compound & symmetry & method & result \\
\hline
monoclinic CaMnF$_5$ & C2/c & r²SCAN+U & field gradient Vzz (Ca) 1.08 ×10²¹ V/m²; field gradient's asymmetry (Ca) 0.88; quadrupole coupling size (Ca) 1.06 MHz; highest NQR line (Ca) 0.209 MHz; field gradient Vzz (Mn) -6.85 ×10²¹ V/m²; field gradient's asymmetry (Mn) 0.72 \\
triclinic C$_{13}$H$_8$Br$_2$INO & P$\bar{1}$ & r²SCAN+rVV10 & field gradient Vzz (O) 13.4 ×10²¹ V/m²; field gradient's asymmetry (O) 0.34; quadrupole coupling size (O) 8.30 MHz; highest NQR line (O) 2.44 MHz; field gradient Vzz (N) -7.71 ×10²¹ V/m²; field gradient's asymmetry (N) 0.01 \\
monoclinic Sc$_6$Si$_2$Te$_3$Se & C2/m & r2SCAN & field gradient Vzz (Si) -0.26 ×10²¹ V/m²; field gradient's asymmetry (Si) 0.68; field gradient Vzz (Se) -1.81 ×10²¹ V/m²; field gradient's asymmetry (Se) 0.14 \\
double perovskite Cs$_2$NaTbCl$_6$ & - & r²SCAN+rVV10 & field gradient Vzz (Cs) 0.00 ×10²¹ V/m²; field gradient Vzz (Na) 0.00 ×10²¹ V/m²; field gradient Vzz (Tb) 0.00 ×10²¹ V/m²; field gradient Vzz (Cl) 2.91 ×10²¹ V/m²; field gradient's asymmetry (Cl) 0.00; quadrupole coupling size (Cl) 5.75 MHz \\
tetragonal Ba$_2$CaCu$_2$ZnO$_6$ & P4/mmm & r²SCAN+U & field gradient Vzz (Zn) -21.3 ×10²¹ V/m²; field gradient's asymmetry (Zn) 0.00; quadrupole coupling size (Zn) 62.8 MHz; highest NQR line (Zn) 18.8 MHz \\
rhombohedral YZrP$_2$ & R$\bar{3}$m & r2SCAN & field gradient Vzz (P) -0.26 ×10²¹ V/m²; field gradient's asymmetry (P) 0.00 \\
Ti2Ru3Ge & Cmmm & r2SCAN & field gradient Vzz (Ti) -1.70 ×10²¹ V/m²; field gradient's asymmetry (Ti) 0.14; quadrupole coupling size (Ti) 10.2 MHz; highest NQR line (Ti) 2.17 MHz; field gradient Vzz (Ge) 5.69 ×10²¹ V/m²; field gradient's asymmetry (Ge) 0.12 \\
tetragonal Eu$_2$Ni$_4$GeSi$_3$ & P4mm & r2SCAN & field gradient Vzz (Ge) 7.57 ×10²¹ V/m²; field gradient's asymmetry (Ge) 0.01; quadrupole coupling size (Ge) 35.9 MHz; highest NQR line (Ge) 5.98 MHz \\
triclinic CdGa$_2$TeSe$_3$ & P1 & r²SCAN+rVV10 & field gradient Vzz (Cd) 2.23 ×10²¹ V/m²; field gradient's asymmetry (Cd) 0.97; field gradient Vzz (Te) -26.2 ×10²¹ V/m²; field gradient's asymmetry (Te) 0.70 \\
Na4PbGe2Te6 & C2 & r²SCAN+rVV10 & field gradient Vzz (Pb) -0.36 ×10²¹ V/m²; field gradient's asymmetry (Pb) 0.04; field gradient Vzz (Ge) -4.23 ×10²¹ V/m²; field gradient's asymmetry (Ge) 0.05; quadrupole coupling size (Ge) 20.0 MHz; highest NQR line (Ge) 3.34 MHz \\
orthorhombic VFe$_2$AlB$_4$ & Pmmm & r2SCAN & field gradient Vzz (V) -1.91 ×10²¹ V/m²; field gradient's asymmetry (V) 0.07; quadrupole coupling size (V) 2.40 MHz; highest NQR line (V) 0.514 MHz; field gradient Vzz (Fe) -2.09 ×10²¹ V/m²; field gradient's asymmetry (Fe) 0.66 \\
C5H7N3OS2 & P-1 & r²SCAN+rVV10 & field gradient Vzz (O) -14.3 ×10²¹ V/m²; field gradient's asymmetry (O) 0.15; quadrupole coupling size (O) 8.85 MHz; highest NQR line (O) 2.64 MHz \\
orthorhombic Ti$_2$Ir$_5$Si & Pbam & r2SCAN & field gradient Vzz (Ti) -1.20 ×10²¹ V/m²; field gradient's asymmetry (Ti) 0.24; quadrupole coupling size (Ti) 7.18 MHz; highest NQR line (Ti) 1.53 MHz; field gradient Vzz (Si) 3.02 ×10²¹ V/m²; field gradient's asymmetry (Si) 0.88 \\
Cu6TiTaS8 & P-4m2 & r2SCAN & field gradient Vzz (Ti) -0.04 ×10²¹ V/m²; field gradient's asymmetry (Ti) 0.00; quadrupole coupling size (Ti) 0.250 MHz; highest NQR line (Ti) 0.054 MHz; field gradient Vzz (Ta) 0.24 ×10²¹ V/m²; field gradient's asymmetry (Ta) 0.00 \\
tetragonal FrLuTe$_4$ & P4/nbm & r²SCAN+rVV10 & field gradient Vzz (Te) 71.1 ×10²¹ V/m²; field gradient's asymmetry (Te) 0.23 \\
monoclinic CrP$_4$O$_{12}$ & C2/c & r²SCAN+U & field gradient Vzz (Cr) 4.76 ×10²¹ V/m²; field gradient's asymmetry (Cr) 0.74; quadrupole coupling size (Cr) 17.3 MHz; highest NQR line (Cr) 9.40 MHz \\
monoclinic ordered CoTe$_{1.5}$Se$_{0.5}$ & C2/m & r²SCAN+rVV10 & field gradient Vzz (Se) 3.12 ×10²¹ V/m²; field gradient's asymmetry (Se) 0.51 \\
orthorhombic Y$_2$Ni & Pnma & r2SCAN & field gradient Vzz (Ni) 4.74 ×10²¹ V/m²; field gradient's asymmetry (Ni) 0.07; quadrupole coupling size (Ni) 18.6 MHz; highest NQR line (Ni) 9.30 MHz \\
hexagonal AgBiSeS & P6$_3$mc & r²SCAN+rVV10 & field gradient Vzz (Se) -0.92 ×10²¹ V/m²; field gradient's asymmetry (Se) 0.00; field gradient Vzz (S) -0.061 ×10²¹ V/m²; field gradient's asymmetry (S) 0.00; quadrupole coupling size (S) 0.102 MHz; highest NQR line (S) 0.051 MHz \\
monoclinic LaPdZn$_{11}$ & C2/m & r2SCAN & field gradient Vzz (La) 6.70 ×10²¹ V/m²; field gradient's asymmetry (La) 0.93; quadrupole coupling size (La) 33.4 MHz; highest NQR line (La) 6.49 MHz; field gradient Vzz (Pd) -0.99 ×10²¹ V/m²; field gradient's asymmetry (Pd) 0.64 \\
tetragonal Sr$_2$RhPd$_3$Ge$_4$ & P$\bar{4}$m2 & r2SCAN & field gradient Vzz (Sr) 1.00 ×10²¹ V/m²; field gradient's asymmetry (Sr) 0.58; quadrupole coupling size (Sr) 7.34 MHz; highest NQR line (Sr) 1.19 MHz; field gradient Vzz (Rh) -1.91 ×10²¹ V/m²; field gradient's asymmetry (Rh) 0.00 \\
triclinic C$_{18}$H$_{26}$N$_2$O$_{10}$P$_2$ & P$\bar{1}$ & r²SCAN+rVV10 & field gradient Vzz (P) 4.35 ×10²¹ V/m²; field gradient's asymmetry (P) 0.39; field gradient Vzz (N) 2.04 ×10²¹ V/m²; field gradient's asymmetry (N) 0.45; quadrupole coupling size (N) 1.01 MHz; highest NQR line (N) 0.869 MHz \\
cubic Sr$_6$Sb$_2$ON & Fm$\bar{3}$m & r²SCAN+rVV10 & field gradient Vzz (N) 0.00 ×10²¹ V/m² \\
LaNiAl4Ge2 & R-3m & r2SCAN & field gradient Vzz (La) 1.11 ×10²¹ V/m²; field gradient's asymmetry (La) 0.00; quadrupole coupling size (La) 5.52 MHz; highest NQR line (La) 1.18 MHz; field gradient Vzz (Ni) -1.43 ×10²¹ V/m²; field gradient's asymmetry (Ni) 0.00 \\
La2PdSn3 & Cm & r2SCAN & field gradient Vzz (Pd) 3.05 ×10²¹ V/m²; field gradient's asymmetry (Pd) 0.65; quadrupole coupling size (Pd) 48.7 MHz; highest NQR line (Pd) 13.6 MHz \\
Rh2GaB2 & I4/mmm & r2SCAN & field gradient Vzz (B) -1.06 ×10²¹ V/m²; field gradient's asymmetry (B) 0.00; quadrupole coupling size (B) 1.04 MHz; highest NQR line (B) 0.518 MHz \\
tetragonal Sc$_2$TiPd$_9$ & P4/mmm & r2SCAN & field gradient Vzz (Sc) 0.19 ×10²¹ V/m²; field gradient's asymmetry (Sc) 0.00; quadrupole coupling size (Sc) 1.03 MHz; highest NQR line (Sc) 0.222 MHz; field gradient Vzz (Ti) -0.43 ×10²¹ V/m²; field gradient's asymmetry (Ti) 0.00 \\
triclinic SrZnF$_6$ & P$\bar{1}$ & r2SCAN & field gradient Vzz (Sr) -5.83 ×10²¹ V/m²; field gradient's asymmetry (Sr) 0.70; quadrupole coupling size (Sr) 43.0 MHz; highest NQR line (Sr) 6.87 MHz; field gradient Vzz (Zn) -5.62 ×10²¹ V/m²; field gradient's asymmetry (Zn) 0.44 \\
Rb3Ac2PuTe6 & C2/m & r²SCAN+rVV10 & field gradient Vzz (Ac) 6.29 ×10²¹ V/m²; field gradient's asymmetry (Ac) 0.02 \\
Hf5PdZn4 & P4/mmm & r2SCAN & field gradient Vzz (Pd) -6.19 ×10²¹ V/m²; field gradient's asymmetry (Pd) 0.00; quadrupole coupling size (Pd) 98.7 MHz; highest NQR line (Pd) 29.6 MHz \\
Rb2ThI4Cl2 & No. 12 & r²SCAN+rVV10 & field gradient Vzz (Cl) 2.40 ×10²¹ V/m²; field gradient's asymmetry (Cl) 0.84; quadrupole coupling size (Cl) 4.75 MHz; highest NQR line (Cl) 2.64 MHz \\
C6H8KNO4 & C2/c & r²SCAN+rVV10 & field gradient Vzz (K) 1.53 ×10²¹ V/m²; field gradient's asymmetry (K) 0.71; quadrupole coupling size (K) 2.23 MHz; highest NQR line (K) 1.21 MHz; field gradient Vzz (N) 2.56 ×10²¹ V/m²; field gradient's asymmetry (N) 0.34 \\